Relaxed structures from a DFT study of an extra Ar atom in amorphous Ti35Si22N43

They can include metastable forms, forms that only their symmetry keeps from distorting, and reference structures, such as a clean host or a free molecule. Many lattices were held, and may come from another functional. Learned potentials proposed many of the starting structures, and made any amorphous part.

A cell of the glass after its guest was taken out (50 N, 26 Si and 40 Ti atoms), relaxed in r2SCAN:
116
Lattice="11.4651 0.0231 -0.1139 0.0274 11.0748 -0.0716 -0.1102 -0.068 10.8842" pbc="T T T"
Ti 4.044 6.742 -0.008
Si 7.274 2.126 0.107
N 7.293 4.924 0.053
Si 6.651 6.585 0.148
N 7.098 9.865 0.131
N 3.97 3.048 0.195
Ti 10.777 8.276 0.425
N 4.552 0.137 0.658
Ti 2.722 1.399 0.904
Ti 5.585 4.173 0.878
Ti 2.677 4.303 0.909
Si 6.298 0.069 1.042
N 3.719 8.434 1.014
Ti 8.179 8.452 1.121
Si 9.365 2.387 1.233
N 9.702 10.033 1.191
Ti 0.469 10.575 1.279
Ti 8.74 5.262 1.416
N 1.393 2.831 1.6
N 4.079 5.645 1.753
N 9.575 7.088 1.815
Ti 11.438 4.213 1.959
Ti 2.142 7.608 2.091
Ti 3.782 10.088 2.117
Ti 5.305 7.386 2.249
N 0.527 8.7 2.166
N 2.242 0.183 2.466
Ti 6.863 2.076 2.643
N 7.119 8.275 2.705
Si 9.733 10.939 2.665
N 6.39 0.038 2.823
N 8.888 1.403 2.763
N 0.801 5.921 2.831
N 5.664 3.664 2.882
N 11.318 0.249 3.097
Ti 10.903 7.416 3.245
Ti 1.048 1.727 3.324
N 8.33 4.848 3.283
Si 4.566 4.951 3.272
N 4.808 9.086 3.528
Si 6.483 9.565 3.551
Ti 9.239 3.15 3.706
N 11.164 3.432 3.738
Ti 7.941 6.683 3.74
Ti 1.252 9.833 3.74
N 9.025 10.05 3.881
N 5.658 6.165 3.957
N 2.607 7.277 4.033
N 3.138 4.522 4.079
Si 1.908 5.712 4.166
Ti 6.828 4.223 4.528
Si 3.593 8.474 4.645
Ti 7.839 0.477 4.652
N 7.535 2.421 4.893
N 9.522 6.995 4.925
N 11.43 8.882 5.04
N 2.853 9.974 5.005
N 1.582 2.355 5.25
N 6.841 9.84 5.211
N 4.283 1.338 5.423
Si 0.349 3.574 5.416
Ti 8.926 8.992 5.418
Ti 4.863 10.54 5.376
Ti 3.479 3.166 5.622
N 0.981 5.273 5.645
Si 5.869 6.858 5.594
N 5.377 3.774 5.83
Ti 2.411 0.642 5.889
N 4.645 8.101 5.942
Ti 11.198 7.159 6.114
Ti 5.928 1.949 6.345
N 10.688 3.238 6.537
Ti 8.339 6.358 6.538
Si 11.266 9.923 6.453
Ti 8.683 2.682 6.653
Si 5.016 5.099 6.833
N 1.045 11.01 6.969
Si 9.267 0.122 7.074
N 3.349 4.783 7.134
N 8.202 4.498 7.236
Si 1.859 5.544 7.192
Ti 7.041 10.139 7.176
N 1.881 7.217 7.433
N 8.185 8.355 7.404
Ti 11.258 1.52 7.518
N 10.043 6.476 7.702
N 11.188 8.739 7.747
Ti 3.95 8.184 7.774
Si 4.709 11.008 7.912
Si 3.217 2.111 8.044
Ti 10.156 4.538 8.056
Si 9.645 8.052 8.332
N 0.838 4.806 8.396
N 5.662 4.854 8.408
N 5.516 9.508 8.547
Si 7.202 1.255 8.662
Si 1.199 8.155 8.723
Ti 2.14 -0.039 8.793
Si 5.464 6.538 8.927
Si 1.306 3.148 8.983
Ti 7.322 3.966 9.119
N 2.603 9.114 9.095
Si 9.343 2.206 9.285
Ti 3.921 4.209 9.304
Ti 7.046 8.485 9.36
Si 11.354 10.921 9.56
N 9.14 8.5 9.925
Ti 4.818 1.58 10.037
Si 0.807 5.637 10.009
N 0.53 7.355 10.106
Ti 4.282 9.551 10.189
N 2.522 5.465 10.273
Ti 8.898 10.689 10.261
Si 10.345 4.488 10.55
N 1.305 0.42 10.703
Ti 0.005 2.136 10.851

A cell of the glass after its guest was taken out (50 N, 26 Si and 40 Ti atoms), relaxed in r2SCAN:
116
Lattice="11.4651 0.0231 -0.1139 0.0274 11.0748 -0.0716 -0.1102 -0.068 10.8842" pbc="T T T"
N 1.682 0.432 0.037
Ti 4.029 6.804 -0.044
Si 7.396 2.045 0.135
N 4.028 3.114 0.123
N 7.257 4.929 0.054
N 7.047 9.789 0.15
Si 6.623 6.584 0.155
Ti 10.73 8.121 0.426
N 4.633 0.19 0.65
Ti 2.664 4.368 0.779
Ti 2.929 1.575 0.936
Ti 5.591 4.176 0.902
Si 6.352 0.085 1.01
N 3.698 8.488 0.997
Ti 0.385 10.44 1.013
Ti 8.142 8.387 1.135
Si 9.48 2.287 1.157
N 9.738 9.995 1.258
Ti 8.758 5.196 1.357
N 1.446 2.891 1.552
N 4.014 5.682 1.743
N 9.546 6.98 1.764
Ti -0.001 4.203 2.005
Ti 2.13 7.6 2.029
N 0.445 8.594 2.139
Ti 5.313 7.382 2.218
Ti 3.683 10.127 2.212
N 9.072 1.423 2.722
Si 9.941 10.986 2.696
N 6.424 0.065 2.77
N 3.132 1.06 2.835
N 7.214 8.263 2.806
N 5.387 3.511 2.929
N 0.75 5.91 2.859
N 0.168 0.172 3.037
N 8.186 4.702 3.148
Ti 10.827 7.317 3.238
Ti 1.256 1.821 3.263
Si 4.446 4.952 3.259
Ti 4.932 1.554 3.408
N 4.816 9.054 3.474
Si 6.464 9.569 3.52
Ti 9.26 3.125 3.639
N 11.202 3.4 3.685
Ti 1.16 9.617 3.737
Ti 7.856 6.556 3.764
N 5.621 6.099 3.926
N 2.52 7.337 4.037
N 9.197 10.318 4.034
N 3.062 4.566 4.137
Si 1.85 5.758 4.194
Ti 7.763 0.63 4.338
Ti 6.71 4.037 4.39
Si 3.59 8.478 4.612
N 2.849 10.026 4.806
N 9.45 6.956 4.913
N 7.793 2.496 5.03
N 11.396 8.819 5.037
N 6.886 9.93 5.139
N 4.314 1.434 5.326
N 1.561 2.338 5.344
Ti 4.889 10.529 5.347
Si 0.339 3.586 5.382
Ti 8.978 9.044 5.402
Si 5.834 6.845 5.555
Ti 3.471 3.201 5.672
N 0.95 5.277 5.665
Ti 2.449 0.63 5.918
N 5.423 3.766 5.867
N 4.63 8.117 5.908
Ti 11.174 7.14 6.157
Ti 5.974 1.921 6.379
N 10.635 3.266 6.453
Si 11.275 9.869 6.465
Ti 8.314 6.37 6.557
Ti 8.708 2.658 6.777
Si 5.051 5.113 6.828
N 1.083 10.946 6.943
N 3.376 4.805 7.137
Ti 7.059 10.231 7.122
Si 1.868 5.55 7.199
Si 9.357 0.109 7.378
N 8.251 4.492 7.355
N 1.843 7.221 7.411
N 8.168 8.396 7.402
Ti -0.045 1.577 7.503
N 10.013 6.501 7.727
Ti 3.982 8.26 7.787
N 11.198 8.743 7.811
Si 4.648 -0.027 7.957
Ti 10.186 4.581 8.028
Si 3.19 2.054 8.091
Si 9.616 8.079 8.347
N 0.839 4.803 8.394
N 5.716 4.906 8.4
N 5.522 9.583 8.52
Si 7.288 1.31 8.65
Si 1.206 8.115 8.749
Si 5.485 6.582 8.912
Ti 2.036 11.015 8.894
Si 1.317 3.154 8.989
Ti 7.335 3.941 9.149
N 2.599 9.086 9.118
Si 10.886 -0.037 9.294
Si 9.525 2.151 9.271
Ti 3.977 4.219 9.257
Ti 7.001 8.515 9.337
Ti 4.937 1.631 10.008
Si 0.847 5.589 10.035
N 9.099 8.459 9.957
N 2.604 5.502 10.115
N 0.532 7.299 10.126
Ti 4.274 9.61 10.225
Ti 8.837 10.653 10.422
Si 10.317 4.305 10.489
Ti 0.157 2.003 10.853

A cell of the glass after its guest was taken out (50 N, 26 Si and 40 Ti atoms), relaxed in r2SCAN:
116
Lattice="11.4651 0.0231 -0.1139 0.0274 11.0748 -0.0716 -0.1102 -0.068 10.8842" pbc="T T T"
Ti 4.04 6.723 -0.016
N 4.009 3.031 0.144
N 7.254 4.937 0.069
Si 7.328 2.068 0.228
Si 6.622 6.589 0.165
N 7.008 9.806 0.178
Ti 10.732 8.193 0.481
N 4.589 0.146 0.706
Ti 5.601 4.1 0.887
Ti 2.741 4.325 0.89
Ti 2.847 1.42 0.992
N 3.724 8.413 1.015
Si 6.322 0.076 1.106
Si 9.481 2.456 1.138
Ti 0.415 10.616 1.118
Ti 8.139 8.404 1.155
N 9.659 10.05 1.272
Ti 8.727 5.13 1.439
N 1.455 2.857 1.517
N 4.164 5.602 1.75
Ti 0.015 4.249 1.883
N 9.537 7.007 1.857
Ti 2.116 7.625 2.061
N 0.499 8.719 2.127
Ti 3.762 10.06 2.117
Ti 5.334 7.355 2.27
N 2.325 0.25 2.542
N 9.001 1.569 2.69
Si 9.742 11.049 2.695
Ti 6.919 2.155 2.837
N 0.839 5.946 2.783
N 7.169 8.319 2.809
N 6.476 0.09 2.882
N 5.623 3.569 2.864
N 11.365 0.29 2.983
Ti 1.103 1.753 3.26
Si 4.639 4.894 3.296
Ti 10.912 7.405 3.258
N 8.304 4.724 3.363
N 4.801 9.104 3.516
N 11.324 3.494 3.564
Si 6.455 9.605 3.595
Ti 7.984 6.666 3.687
Ti 1.25 9.866 3.666
Ti 9.398 3.177 3.805
N 5.714 6.12 3.976
N 2.657 7.248 3.971
N 9.096 10.3 4.044
N 3.166 4.492 4.07
Si 1.944 5.7 4.118
Si 3.579 8.464 4.62
Ti 7.78 0.472 4.807
N 7.659 2.454 4.848
N 9.51 7.021 4.903
Ti 7.061 4.316 5.003
N 2.82 9.939 5.015
N -0.026 8.827 5.132
N 1.507 2.314 5.329
Si 0.367 3.626 5.291
N 6.773 9.876 5.26
N 4.271 1.287 5.446
Ti 9.007 9.034 5.446
Ti 4.81 10.478 5.493
Ti 3.482 3.119 5.599
N 1.002 5.283 5.603
Si 5.843 6.863 5.607
Ti 2.393 0.6 5.881
N 5.364 3.712 5.867
N 4.603 8.091 5.939
N 10.483 3.271 6.141
Ti 11.175 7.152 6.147
Ti 8.325 6.493 6.508
Si 11.294 9.847 6.46
Ti 8.623 2.566 6.662
Ti 5.675 1.926 6.778
N 8.143 4.541 6.84
Si 4.978 5.077 6.826
N 1.054 10.952 6.972
N 3.321 4.735 7.14
Si 9.345 0.121 7.194
Ti 11.352 1.626 7.179
Si 1.843 5.527 7.181
Ti 7.037 10.252 7.229
N 8.19 8.475 7.431
N 1.861 7.191 7.457
Ti 10.04 4.582 7.793
N 9.945 6.513 7.765
Ti 3.906 8.195 7.795
N 11.206 8.733 7.82
Si 4.585 10.94 7.985
Si 3.218 2.024 8.078
N 0.763 4.803 8.351
N 5.676 4.85 8.394
Si 9.624 8.102 8.375
N 5.495 9.498 8.577
Si 7.322 1.336 8.736
Si 1.233 3.121 8.821
Si 1.181 8.075 8.791
Ti 1.998 10.996 8.825
Si 5.481 6.541 8.905
Si 9.552 2.268 9.118
Si 10.803 0.069 9.228
Ti 7.306 3.98 9.159
N 2.545 9.079 9.16
Ti 3.939 4.168 9.269
Ti 7.028 8.489 9.368
Ti 4.894 1.571 10.004
Si 0.8 5.522 10.045
N 9.11 8.506 9.985
N 2.557 5.421 10.194
N 0.49 7.253 10.164
Ti 4.286 9.557 10.222
Si 10.149 4.342 10.373
Ti 8.807 10.667 10.416
N 1.485 0.476 10.771
Ti 0.146 2.078 10.791

A cell of the glass after its guest was taken out (50 N, 26 Si and 40 Ti atoms), relaxed in r2SCAN:
116
Lattice="11.4651 0.0231 -0.1139 0.0274 11.0748 -0.0716 -0.1102 -0.068 10.8842" pbc="T T T"
N 7.288 4.925 0.038
Ti 4.062 6.757 -0.05
Si 7.352 2.03 0.14
Si 6.651 6.578 0.131
N 7.04 9.764 0.138
N 4.026 3.048 0.156
Ti 10.77 8.256 0.451
N 4.614 0.16 0.657
Ti 2.71 4.308 0.822
Ti 5.608 4.168 0.871
Si 6.355 0.055 1.004
Ti 2.865 1.431 1.029
N 3.778 8.426 1.013
Si 9.475 2.252 1.069
Ti 8.159 8.383 1.134
N 9.734 9.998 1.24
Ti 0.52 10.63 1.169
Ti 8.793 5.289 1.326
N 1.491 2.866 1.632
N 4.078 5.656 1.728
N 9.64 7.063 1.711
Ti 0.059 4.211 2.062
Ti 2.169 7.598 2.065
N 0.571 8.714 2.118
Ti 3.855 10.061 2.135
Ti 5.352 7.367 2.221
N 2.308 0.149 2.51
N 8.972 1.429 2.635
Si 9.801 10.977 2.674
N 6.367 0.007 2.761
N 0.778 5.957 2.843
N 7.228 8.245 2.816
N 5.44 3.54 2.895
N 11.406 0.248 3.062
N 8.181 4.747 3.098
Si 4.503 4.958 3.25
Ti 10.908 7.463 3.241
Ti 1.136 1.737 3.341
Ti 5.215 1.66 3.399
Ti 9.273 3.153 3.478
N 4.852 9.033 3.535
Si 6.51 9.555 3.572
N 11.171 3.417 3.724
Ti 1.318 9.838 3.685
Ti 7.856 6.554 3.802
N 5.664 6.09 3.933
N 2.573 7.325 4.028
N 9.017 10.299 3.98
N 3.082 4.584 4.085
Si 1.861 5.772 4.184
Ti 7.703 0.747 4.387
Ti 6.784 3.979 4.434
Si 3.614 8.47 4.652
N 9.453 7.007 4.928
N 4.217 1.43 5.027
N 8.106 2.609 4.967
N 11.397 8.864 4.994
N 2.877 9.97 5.023
N 6.861 9.972 5.199
N 1.545 2.35 5.362
Si 0.323 3.595 5.419
Ti 8.948 9.09 5.411
Ti 4.874 10.522 5.402
Ti 3.427 3.212 5.53
Si 5.85 6.802 5.576
N 0.957 5.298 5.653
N 5.42 3.677 5.838
N 4.649 8.049 5.94
Ti 2.528 0.622 6.026
Ti 11.168 7.156 6.099
Si 11.266 9.893 6.426
N 10.659 3.284 6.537
Ti 8.328 6.363 6.588
Ti 5.553 1.837 6.692
Ti 8.691 2.693 6.775
Si 5.06 5.033 6.79
N 1.035 10.992 6.936
N 3.375 4.778 7.082
Si 1.891 5.564 7.181
Ti 7.022 10.244 7.173
Si 9.329 0.135 7.431
N 8.233 4.511 7.385
N 1.907 7.236 7.43
N 8.188 8.405 7.404
Ti -0.071 1.584 7.519
N 10.037 6.497 7.707
Ti 3.928 8.258 7.767
N 11.204 8.745 7.76
Si 4.572 10.969 7.9
Si 3.287 2.04 8.079
Ti 10.185 4.563 8.095
Si 9.646 8.077 8.341
N 0.87 4.828 8.381
N 5.695 4.884 8.379
Si 7.247 1.333 8.642
N 5.533 9.563 8.56
Si 1.201 8.137 8.736
Ti 2.012 -0.044 8.92
Si 5.483 6.571 8.879
Si 1.385 3.183 8.959
Ti 7.284 3.928 9.148
N 2.565 9.112 9.149
Si 10.913 -0.015 9.34
Si 9.5 2.135 9.287
Ti 3.984 4.208 9.277
Ti 7.05 8.484 9.323
N 9.13 8.483 9.944
Ti 4.905 1.588 10.019
Si 0.846 5.638 10.006
N 0.525 7.342 10.117
N 2.576 5.487 10.193
Ti 4.296 9.571 10.185
Ti 8.821 10.673 10.396
Si 10.433 4.411 10.563
N 1.501 0.498 10.791
Ti 0.155 2.095 10.81

A cell of the glass with one added Ar atom (1 Ar, 50 N, 26 Si and 40 Ti atoms), relaxed in r2SCAN:
117
Lattice="11.0478 -0.1079 -0.0498 -0.1122 11.6351 0.0535 -0.0484 0.055 11.3222" pbc="T T T"
Si 8.057 5.749 0.038
Ti 3.654 8.193 0.039
N 3.32 6.087 0.065
N 3.98 10.178 0.146
N 8.664 0.757 0.239
N 8.242 7.435 0.448
Si 6.733 8.383 0.521
Ti 5.841 3.206 0.565
N 4.035 3.573 0.771
Si 10.772 4.657 0.775
N 5.217 1.241 1.09
N 9.049 4.797 1.145
Ti 3.273 1.749 1.189
Si 0.348 6.953 1.345
Ti 9.926 8.862 1.322
Si 3.604 5.082 1.442
Ti 9.716 0.545 1.822
N 2.311 11.476 1.843
Si 1.294 3.372 1.873
N 3.548 8.221 2.005
Ti 3.923 10.3 2.15
N 6.331 8.25 2.158
N 10.808 10.447 2.186
N 6.533 3.35 2.459
N 2.306 4.715 2.548
N 4.857 5.731 2.472
Ti 9.171 6.498 2.462
Si 4.923 7.443 2.677
Ti 1.674 8.612 2.671
N 9.724 2.223 2.821
Ti 5.452 1.577 2.951
Ti 8.473 3.782 3.011
N 8.432 11.281 3.038
Si 0.98 11.57 2.951
N 5.384 11.076 3.108
N 9.166 8.328 3.248
N 3.615 1.885 3.423
Si 5.992 4.77 3.384
Ti 0.747 5.678 3.572
Si 0.349 2.04 3.653
Si 6.932 11.146 3.792
Ti 7.108 8.126 4.019
N 2.987 9.73 4.031
Ti 9.666 10.1 3.971
N 9.721 5.575 4.119
Ti 2.617 3.499 4.216
N 1.492 7.341 4.173
N 6.981 1.091 4.385
N 5.101 7.807 4.359
Ti 8.965 1.506 4.53
Ti 4.833 9.915 4.872
N 6.989 9.866 4.902
Si 1.54 10.4 4.943
Ti 3.131 0.937 5.115
N 8.439 3.35 5.058
Ti 7.811 5.29 5.073
Ti 9.572 7.529 5.126
Ti 3.194 7.864 5.11
N 1.128 4.385 5.261
Si 5.019 3.557 5.525
Si 5.996 1.418 5.737
N 4.842 0.098 5.811
N 7.644 7.265 5.849
Si 0.903 7.303 5.948
N 9.612 9.517 5.95
Ti 10.488 4.966 5.972
Ti 0.721 2.578 6.233
N 3.762 6.282 6.222
Ti 5.564 7.092 6.289
Si 9.666 11.345 6.41
N 4.156 9.011 6.49
Ti 7.778 9.108 6.701
Si 1.307 0.056 6.912
Si 3.184 2.849 6.942
Ti 2.311 5.371 6.945
Ti 8.493 3.071 7.061
N 6.992 1.465 7.15
Ti 0.126 9.31 7.165
N 10.452 3.415 7.251
Si 6.265 4.729 7.256
Ti 4.539 10.722 7.537
Ti 8.239 6.423 7.726
Si 7.542 11.578 7.746
N 6.432 10.239 7.804
Ti 3.369 7.857 7.904
Si 10.889 6.72 7.956
N 5.261 7.332 8.307
Ti 5.524 2.431 8.389
N 8.086 8.254 8.595
Si 2.165 10.169 8.626
N 5.322 4.428 8.736
N 2.852 6.017 8.748
N 4.778 0.571 8.816
Ti 2.882 1.012 8.769
Ti 10.134 4.439 9.009
Ti 6.295 8.743 9.186
N 8.185 0.211 9.258
N 8.803 3.002 9.296
Ti 7.233 4.231 9.51
N 8.684 5.734 9.735
Ti 4.729 6.03 9.797
Ar 0.283 1.729 9.909
Ti 9.48 7.782 9.91
Si -0.095 10.068 9.855
Si 8.092 1.687 10.125
N 6.466 2.33 10.208
Ti 1.666 6.051 10.245
N 0.296 4.664 10.534
N 3.018 1.027 10.713
Si 8.186 10.899 10.741
Ti 4.922 0.237 10.761
N 5.451 7.755 10.818
N 9.482 9.793 10.809
Si 1.099 8.455 10.991
N 6.783 9.974 11.013
N 6.479 5.047 11.183
Ti 2.099 10.917 11.216

A cell of the glass after its guest was taken out (50 N, 26 Si and 40 Ti atoms), relaxed in r2SCAN:
116
Lattice="11.0478 -0.1079 -0.0498 -0.1122 11.6351 0.0535 -0.0484 0.055 11.3222" pbc="T T T"
Si 8.076 5.745 0.025
Ti 3.644 8.207 0.024
N 3.316 6.097 0.063
N 3.936 10.195 0.131
N 8.672 0.742 0.248
N 8.245 7.43 0.439
Si 6.733 8.373 0.523
Ti 5.847 3.207 0.56
N 4.04 3.584 0.762
Si 10.787 4.654 0.756
N 5.198 1.242 1.08
N 9.064 4.795 1.134
Ti 3.254 1.77 1.183
Si 0.359 6.964 1.304
Ti 9.934 8.87 1.314
Si 3.604 5.088 1.436
Ti 9.729 0.543 1.825
Si 1.286 3.377 1.887
N 2.313 11.504 1.86
N 3.55 8.231 1.989
Ti 3.902 10.315 2.14
N 6.338 8.235 2.16
N 10.827 10.44 2.188
Ti 9.172 6.5 2.444
N 6.536 3.349 2.453
N 4.857 5.734 2.468
N 2.312 4.718 2.55
Si 4.919 7.446 2.672
Ti 1.68 8.603 2.679
N 9.73 2.219 2.828
Ti 5.443 1.574 2.942
Ti 8.489 3.791 3.017
N 8.437 11.279 3.042
Si 0.984 11.573 2.971
N 5.378 11.07 3.102
N 9.172 8.327 3.24
N 3.616 1.894 3.446
Si 5.996 4.771 3.373
Ti 0.742 5.674 3.555
Si 0.352 2.044 3.672
Si 6.928 11.14 3.786
Ti 7.104 8.126 4.019
N 2.977 9.718 4.022
Ti 9.674 10.096 3.97
N 9.712 5.562 4.101
Ti 2.626 3.51 4.216
N 1.489 7.33 4.167
N 6.972 1.085 4.382
N 5.093 7.811 4.356
Ti 8.958 1.499 4.526
Ti 4.823 9.918 4.87
N 6.982 9.865 4.903
Si 1.549 10.413 4.967
Ti 3.12 0.945 5.138
N 8.44 3.344 5.062
Ti 7.805 5.288 5.078
Ti 9.565 7.52 5.113
Ti 3.182 7.87 5.114
N 1.135 4.391 5.262
Si 5.031 3.56 5.527
Si 5.994 1.415 5.738
N 4.83 0.099 5.82
Si 0.891 7.288 5.942
N 7.643 7.263 5.851
N 9.615 9.508 5.95
Ti 10.484 4.954 5.956
N 3.76 6.286 6.224
Ti 0.745 2.574 6.26
Ti 5.561 7.091 6.282
Si 9.664 11.337 6.412
N 4.165 9.01 6.494
Ti 7.783 9.103 6.702
Ti 2.31 5.372 6.946
Si 1.256 0.081 6.97
Si 3.198 2.867 6.955
Ti 8.498 3.056 7.061
N 6.991 1.454 7.152
N 10.453 3.41 7.242
Ti 0.139 9.302 7.16
Si 6.279 4.724 7.264
Ti 4.534 10.725 7.548
Ti 8.251 6.418 7.733
N 6.426 10.234 7.809
Si 7.54 11.569 7.753
Ti 3.383 7.851 7.906
Si 10.902 6.706 7.964
N 5.273 7.326 8.306
Ti 5.536 2.427 8.402
N 8.088 8.248 8.597
Si 2.174 10.155 8.638
N 5.341 4.422 8.743
N 4.745 0.583 8.828
Ti 2.847 1.031 8.779
N 2.864 6.012 8.752
Ti 10.169 4.389 9.013
Ti 6.301 8.74 9.19
N 8.18 0.196 9.265
N 8.853 2.972 9.308
Ti 7.262 4.216 9.51
N 8.718 5.721 9.729
Ti 4.735 6.025 9.802
Ti 9.505 7.792 9.911
Si -0.122 10.197 9.858
Si 8.124 1.673 10.133
N 6.496 2.331 10.209
Ti 1.661 6.043 10.236
N 0.341 4.594 10.529
N 2.912 1.075 10.707
Ti 4.879 0.233 10.763
N 5.443 7.754 10.821
N 9.467 9.784 10.812
Si 8.172 10.889 10.752
Si 1.091 8.489 10.901
N 6.769 9.967 11.022
N 6.496 5.045 11.172
Ti 2.033 10.97 11.224

A cell of the glass after its guest was taken out (50 N, 26 Si and 40 Ti atoms), relaxed in r2SCAN:
116
Lattice="11.0478 -0.1079 -0.0498 -0.1122 11.6351 0.0535 -0.0484 0.055 11.3222" pbc="T T T"
Si 8.063 5.766 0.038
N 3.304 6.138 0.083
N 8.74 0.782 0.195
N 3.964 10.219 0.183
N 8.2 7.462 0.438
Ti 5.827 3.224 0.485
Si 6.694 8.415 0.513
N 3.998 3.607 0.678
Si 10.792 4.655 0.744
N 5.138 1.237 0.985
Ti 3.204 1.855 1.073
N 9.057 4.788 1.15
Ti 9.845 8.803 1.313
Si 3.587 5.102 1.434
Si 0.335 6.937 1.367
Ti 9.754 0.516 1.792
Si 1.278 3.409 1.9
N 2.165 11.048 1.963
N 3.486 8.288 2.067
N 6.261 8.332 2.142
Ti 3.926 10.254 2.194
N 10.657 10.354 2.253
N 6.454 3.344 2.389
N 4.855 5.759 2.445
Ti 1.534 8.776 2.547
N 2.325 4.721 2.581
Ti 9.203 6.416 2.559
Si 4.886 7.477 2.673
N 9.769 2.213 2.78
Ti 5.402 1.566 2.87
Ti 8.364 3.639 2.882
N 8.338 11.364 2.911
N 5.35 11.145 3.132
Si 0.866 11.407 3.071
N 9.093 8.269 3.245
N 3.548 1.811 3.277
Si 5.971 4.78 3.366
Si 0.349 1.98 3.63
Ti 0.855 5.763 3.688
Si 6.91 11.226 3.759
Ti 7.137 8.114 3.989
Ti 9.387 10.09 3.975
Ti 2.589 3.384 4.2
N 9.886 5.7 4.237
N 1.487 7.517 4.173
N 3.091 10.027 4.335
N 6.972 1.163 4.362
N 5.117 7.828 4.356
Ti 8.975 1.491 4.508
N 7.145 9.91 4.814
Ti 3.224 0.607 4.858
N 8.46 3.365 4.969
Ti 7.901 5.266 4.993
Ti 4.972 9.918 5.002
Ti 3.246 7.944 5.093
Si 1.461 10.271 5.051
Ti 9.636 7.573 5.17
N 1.195 4.352 5.265
Si 5.002 3.565 5.503
Si 6.003 1.456 5.738
N 7.702 7.261 5.823
N 4.924 0.098 5.875
Ti 10.597 5.023 6.037
Si 0.986 7.378 6.016
N 9.656 9.54 5.965
Ti 0.699 2.538 6.211
N 3.775 6.32 6.161
Ti 5.608 7.094 6.273
Si 9.668 11.374 6.379
N 4.255 8.994 6.554
Ti 7.784 9.128 6.7
Si 3.195 2.643 6.846
Si 1.465 0.098 6.921
Ti 2.393 5.335 6.896
Ti 8.544 3.077 7.005
N 6.999 1.487 7.158
N 10.496 3.417 7.239
Si 6.296 4.708 7.225
Ti 0.129 9.362 7.254
Ti 4.537 10.747 7.626
Ti 8.247 6.43 7.71
Si 7.559 11.591 7.718
N 6.437 10.258 7.787
Ti 3.378 7.843 7.903
Si 10.908 6.763 7.989
N 5.298 7.234 8.287
Ti 5.543 2.393 8.444
N 8.083 8.264 8.573
N 5.347 4.386 8.712
N 2.871 5.959 8.729
Si 2.208 10.128 8.717
Ti 2.844 1.026 8.956
Ti 10.184 4.43 8.997
N 4.72 0.542 9.067
Ti 6.234 8.687 9.122
N 8.181 0.215 9.241
N 8.88 3.001 9.252
Ti 7.287 4.234 9.477
N 8.715 5.744 9.736
Ti 4.731 6.007 9.78
Ti 9.463 7.802 9.893
Si -0.12 10.153 9.895
Si 8.182 1.705 10.09
N 6.562 2.367 10.196
Ti 1.668 6.057 10.216
N 0.339 4.611 10.514
Si 8.2 10.93 10.733
N 2.4 1.159 10.803
N 5.435 7.793 10.793
N 9.427 9.772 10.813
Ti 5.149 11.569 10.918
Si 1.041 8.464 11.006
N 6.725 10.092 11.064
N 6.488 5.056 11.15
Ti 3.561 8.252 11.33
Ti 2.007 10.922 11.285

A cell of the glass after its guest was taken out (50 N, 26 Si and 40 Ti atoms), relaxed in r2SCAN:
116
Lattice="11.0478 -0.1079 -0.0498 -0.1122 11.6351 0.0535 -0.0484 0.055 11.3222" pbc="T T T"
Si 8.093 5.775 0.012
N 3.329 6.121 0.022
N 8.768 0.723 0.237
N 3.957 10.208 0.189
N 8.205 7.462 0.448
Ti 5.923 3.231 0.533
Si 6.709 8.421 0.519
N 4.069 3.603 0.647
Si 10.829 4.753 0.78
N 5.15 1.214 1.022
Ti 3.255 1.879 1.026
N 9.097 4.837 1.111
Si 0.43 7.158 1.154
Si 3.63 5.1 1.376
Ti 9.838 8.89 1.421
Ti 9.613 0.618 1.918
Si 1.283 3.389 1.91
N 2.092 11.047 1.919
N 3.496 8.229 1.987
N 6.257 8.366 2.141
Ti 3.883 10.245 2.2
N 4.914 5.779 2.349
N 10.466 10.549 2.334
N 6.565 3.359 2.416
Ti 9.174 6.508 2.417
N 2.366 4.723 2.515
Si 4.893 7.478 2.644
Ti 1.7 8.629 2.783
Ti 5.368 1.629 2.907
N 9.805 2.266 2.933
N 8.283 -0.02 3.061
Ti 8.584 3.866 3.062
Si 0.838 11.418 3.066
Si 6.082 4.844 3.24
N 9.052 8.316 3.248
N 5.221 11.181 3.227
N 3.538 1.926 3.316
Ti 0.742 5.693 3.446
Si 0.405 2.039 3.733
Si 6.737 11.342 3.942
Ti 7.077 8.154 3.997
Ti 9.185 10.135 4.026
N 9.698 5.576 4.083
Ti 2.681 3.569 4.206
N 1.432 7.317 4.22
N 3.018 9.666 4.166
N 5.106 7.811 4.334
N 6.706 1.296 4.562
Ti 8.82 1.567 4.559
N 7.066 9.935 4.857
Ti 3.157 0.811 4.953
Ti 4.848 9.815 4.989
Si 1.541 10.28 5.033
N 8.48 3.404 5.092
Ti 7.731 5.279 5.114
Ti 9.587 7.513 5.099
Ti 3.212 7.753 5.149
N 1.162 4.405 5.255
Si 4.894 4.529 5.407
N 3.849 5.918 5.693
N 7.669 7.263 5.833
Ti 10.482 4.906 5.922
N 9.631 9.515 5.934
Si 5.735 1.373 5.982
Si 0.937 7.285 6.01
N 4.647 11.57 5.997
Ti 0.899 2.61 6.283
Ti 5.608 7.041 6.277
Si 9.637 11.358 6.375
N 4.193 8.835 6.571
Si 3.63 2.721 6.673
Ti 7.777 9.091 6.721
Si 1.279 0.114 6.918
Ti 2.406 5.308 6.876
Ti 8.494 3.019 7.095
N 6.96 1.398 7.226
N 10.505 3.369 7.214
Ti 0.112 9.321 7.201
Si 6.42 4.639 7.307
Ti 8.3 6.384 7.723
Ti 4.527 10.612 7.684
N 6.444 10.189 7.829
Si 7.562 11.525 7.769
Si -0.08 6.796 8.038
Ti 3.301 7.883 8.055
N 5.272 7.168 8.265
Ti 5.623 2.351 8.533
N 8.134 8.22 8.576
Si 2.165 10.245 8.61
N 5.407 4.321 8.735
N 2.953 5.878 8.659
Ti 2.885 1.065 8.861
Ti 10.252 4.362 8.995
N 4.75 0.49 9.059
Ti 6.231 8.596 9.108
N 8.23 0.162 9.278
N 8.965 2.939 9.311
Ti 7.38 4.189 9.525
N 8.777 5.73 9.731
Ti 4.771 5.951 9.783
Si 10.882 10.174 9.818
Ti 9.508 7.812 9.899
Si 8.239 1.653 10.135
Ti 1.708 6.016 10.138
Si 1.287 8.518 10.213
N 6.641 2.332 10.291
N 0.377 4.625 10.56
N 2.517 1.146 10.743
N 5.471 7.774 10.788
Si 8.228 10.88 10.775
N 9.477 9.722 10.856
Ti 5.143 11.566 10.928
N 6.523 5.054 11.143
N 6.741 10.089 11.098
Ti 2.021 10.937 11.242
Ti 3.599 8.228 11.269
